r²SCAN+rVV10 gives cesium manganese selenide (Cs₂Mn₃Se₄) (Ibam, #72) a VB-edge Se(p) orbital fraction of 61 %.